Calculated properties

1. wurtzite GaN, In_Ga–Be_i center, charge +2, atom: Be with 3 N at 1.63 to 1.67 Å and 5 Ga at 2.24 to 2.57 Å, part of the defect: r²SCAN ΔSCF (remark: such values missed their lab check, which had only other elements; functionals differ on Be's initial-state shifts) initial-state term of ΔEB(Be 1s) (reference: Be on the Ga site, defect charge -1) 2.57 eV, final-state contribution to the Be 1s core-level shift relative to Be on the Ga site in charge state -1 0.00 eV